DFT results

WSi2 [Fddd] by r2SCAN => bulk modulus 236 GPa; vs experimental value: WSi2 (I4/mmm): bulk modulus 222 GPa